Task: estimate the transition-state theory on ωB97M-V//PBE0-D3(BJ) result for the gas-phase reaction Ru(acac)3 + H2O → Ru(OH)(acac)2 + Hacac (acac: acetylacetonato) (remark: not checked against measurements; the saddle lies below the separated products; the barrier from the reactants' complex may be much higher).
Answer: log10 of the pseudo-first-order rate coefficient (s⁻¹) at 200 °C under 100 Pa of the co-reactant -7.4, log10 of the pseudo-first-order rate coefficient (s⁻¹) at 300 °C under 100 Pa of the co-reactant -5.7 and log10 of the pseudo-first-order rate coefficient (s⁻¹) at 400 °C under 100 Pa of the co-reactant -4.5

Q: What does transition-state theory on ωB97M(2)//PBE0-D3(BJ) give for the gas-phase reaction Y(EtCp)3 + HF → Y(EtCp)2F + EtCpH (remark: not checked against measurements; the reactants first form a complex; the barrier from the reactants' complex may be much higher)?
A: The log10 of the pseudo-first-order rate coefficient (s⁻¹) at 200 °C under 100 Pa of the co-reactant is 4.6, the log10 of the pseudo-first-order rate coefficient (s⁻¹) at 300 °C under 100 Pa of the co-reactant is 4.2 and the log10 of the pseudo-first-order rate coefficient (s⁻¹) at 400 °C under 100 Pa of the co-reactant is 3.9.

Task: estimate the transition-state theory on r2SCAN-D4//PBE0-D3(BJ) result for the gas-phase reaction Ru(EtCp)2 + HF → Ru(EtCp)F + EtCpH (remark: not checked against measurements; the saddle lies below the separated products; the barrier from the reactants' complex may be much higher).
Answer: log10 of the pseudo-first-order rate coefficient (s⁻¹) at 200 °C under 100 Pa of the co-reactant -14.6, log10 of the pseudo-first-order rate coefficient (s⁻¹) at 300 °C under 100 Pa of the co-reactant -10.2 and log10 of the pseudo-first-order rate coefficient (s⁻¹) at 400 °C under 100 Pa of the co-reactant -7.2

Task: estimate the transition-state theory on r2SCAN-D4//PBE0-D3(BJ) result for the gas-phase reaction W(NtBu)2(NMe2)2 + SiH4 → W(NtBu)2H(NMe2) + SiH3(NMe2) (remark: not checked against measurements; a lower saddle may have been missed).
Answer: log10 of the pseudo-first-order rate coefficient (s⁻¹) at 200 °C under 100 Pa of the co-reactant -4.5, log10 of the pseudo-first-order rate coefficient (s⁻¹) at 300 °C under 100 Pa of the co-reactant -3.5 and log10 of the pseudo-first-order rate coefficient (s⁻¹) at 400 °C under 100 Pa of the co-reactant -2.8

Q: What does transition-state theory on ωB97M(2)//PBE0-D3(BJ) give for the gas-phase reaction SiMe3Cl + H2O → SiMe3(OH) + HCl (remark: not checked against measurements; the barrier from the reactants' complex may be much higher)?
A: The log10 of the pseudo-first-order rate coefficient (s⁻¹) at 200 °C under 100 Pa of the co-reactant is -9.4, the log10 of the pseudo-first-order rate coefficient (s⁻¹) at 300 °C under 100 Pa of the co-reactant is -7.3 and the log10 of the pseudo-first-order rate coefficient (s⁻¹) at 400 °C under 100 Pa of the co-reactant is -5.9.

Q: What does transition-state theory on CCSD(T)//PBE0-D3(BJ) give for the gas-phase reaction Ga(NMe2)3 + NH3 → Ga(NH2)(NMe2)2 + HNMe2 (remark: not checked against measurements; the barrier from the reactants' complex may be much higher)?
A: The log10 of the pseudo-first-order rate coefficient (s⁻¹) at 200 °C under 100 Pa of the co-reactant is 2.1, the log10 of the pseudo-first-order rate coefficient (s⁻¹) at 300 °C under 100 Pa of the co-reactant is 2.2 and the log10 of the pseudo-first-order rate coefficient (s⁻¹) at 400 °C under 100 Pa of the co-reactant is 2.3.

Q: What does transition-state theory on PBE0-D3(BJ) give for the gas-phase reaction YCp3 + HF → YCp2F + CpH (remark: not checked against measurements; the reactants first form a complex; the barrier from the reactants' complex may be much higher; at the collision or kT/h limit)?
A: The log10 of the pseudo-first-order rate coefficient (s⁻¹) at 200 °C under 100 Pa of the co-reactant is 6.9.

Task: estimate the transition-state theory on r2SCAN-D4//PBE0-D3(BJ) result for the gas-phase reaction InCp + NH3 → In(NH2) + CpH (remark: not checked against measurements; the saddle lies below the separated products; the barrier from the reactants' complex may be much higher).
Answer: log10 of the pseudo-first-order rate coefficient (s⁻¹) at 200 °C under 100 Pa of the co-reactant -7.3, log10 of the pseudo-first-order rate coefficient (s⁻¹) at 300 °C under 100 Pa of the co-reactant -5.5 and log10 of the pseudo-first-order rate coefficient (s⁻¹) at 400 °C under 100 Pa of the co-reactant -4.2

Task: estimate the transition-state theory on PBE0-D3(BJ) result for the gas-phase reaction Ti(NEt2)4 + H2O → Ti(NEt2)3(OH) + HNEt2 (remark: not checked against measurements; the barrier from the reactants' complex may be much higher).
Answer: log10 of the pseudo-first-order rate coefficient (s⁻¹) at 200 °C under 100 Pa of the co-reactant 0.1, log10 of the pseudo-first-order rate coefficient (s⁻¹) at 300 °C under 100 Pa of the co-reactant 0.3 and log10 of the pseudo-first-order rate coefficient (s⁻¹) at 400 °C under 100 Pa of the co-reactant 0.5

Q: What does transition-state theory on r2SCAN-D4//ωB97M-V give for the gas-phase reaction NbI5 + NH3 → NbI4(NH2) + HI (remark: not checked against measurements; the saddle lies below the separated products; the barrier from the reactants' complex may be much higher)?
A: The log10 of the pseudo-first-order rate coefficient (s⁻¹) at 200 °C under 100 Pa of the co-reactant is -1.0, the log10 of the pseudo-first-order rate coefficient (s⁻¹) at 300 °C under 100 Pa of the co-reactant is -0.4 and the log10 of the pseudo-first-order rate coefficient (s⁻¹) at 400 °C under 100 Pa of the co-reactant is 0.0.

Q: What does transition-state theory on PBE0-D3(BJ) give for the gas-phase reaction TaMe5 + NH3 → TaMe4(NH2) + CH4 (remark: not checked against measurements; the barrier from the reactants' complex may be much higher)?
A: The log10 of the pseudo-first-order rate coefficient (s⁻¹) at 200 °C under 100 Pa of the co-reactant is -1.6, the log10 of the pseudo-first-order rate coefficient (s⁻¹) at 300 °C under 100 Pa of the co-reactant is -0.9 and the log10 of the pseudo-first-order rate coefficient (s⁻¹) at 400 °C under 100 Pa of the co-reactant is -0.4.

Task: estimate the transition-state theory on PBE0-D3(BJ) result for the gas-phase reaction SiH3(NSi2H6) + HF → SiH2F(NSi2H6) + H2 (NSi2H6: disilylamido) (remark: not checked against measurements; the barrier from the reactants' complex may be much higher).
Answer: log10 of the pseudo-first-order rate coefficient (s⁻¹) at 200 °C under 100 Pa of the co-reactant -8.4, log10 of the pseudo-first-order rate coefficient (s⁻¹) at 300 °C under 100 Pa of the co-reactant -6.4 and log10 of the pseudo-first-order rate coefficient (s⁻¹) at 400 °C under 100 Pa of the co-reactant -5.0

Q: What does transition-state theory on ωB97M-V//PBE0-D3(BJ) give for the gas-phase reaction SiH2Br2 + NH3 → SiH2Br(NH2) + HBr (remark: not checked against measurements; the barrier from the reactants' complex may be much higher)?
A: The log10 of the pseudo-first-order rate coefficient (s⁻¹) at 200 °C under 100 Pa of the co-reactant is -0.6, the log10 of the pseudo-first-order rate coefficient (s⁻¹) at 300 °C under 100 Pa of the co-reactant is -0.1 and the log10 of the pseudo-first-order rate coefficient (s⁻¹) at 400 °C under 100 Pa of the co-reactant is 0.2.

Task: estimate the transition-state theory on PBE0-D3(BJ) result for the gas-phase reaction Al(OiPr)3 + H2O → Al(OH)(OiPr)2 + iPrOH (remark: not checked against measurements; the saddle lies below the separated products; the reactants first form a complex; the barrier from the reactants' complex may be much higher; at the collision or kT/h limit).
Answer: log10 of the pseudo-first-order rate coefficient (s⁻¹) at 400 °C under 100 Pa of the co-reactant 6.9

Task: estimate the transition-state theory on ωB97M(2)//PBE0-D3(BJ) result for the gas-phase reaction Si(NCO)4 + HF → SiF(NCO)3 + HNCO (remark: not checked against measurements; the barrier from the reactants' complex may be much higher).
Answer: log10 of the pseudo-first-order rate coefficient (s⁻¹) at 200 °C under 100 Pa of the co-reactant -8.5, log10 of the pseudo-first-order rate coefficient (s⁻¹) at 300 °C under 100 Pa of the co-reactant -6.6 and log10 of the pseudo-first-order rate coefficient (s⁻¹) at 400 °C under 100 Pa of the co-reactant -5.3

Q: What does transition-state theory on ωB97M-V//PBE0-D3(BJ) give for the gas-phase reaction AlH3 + HF → AlH2F + H2 (remark: not checked against measurements; the reactants first form a complex; the barrier from the reactants' complex may be much higher; at the collision or kT/h limit)?
A: The log10 of the pseudo-first-order rate coefficient (s⁻¹) at 200 °C under 100 Pa of the co-reactant is 7.0.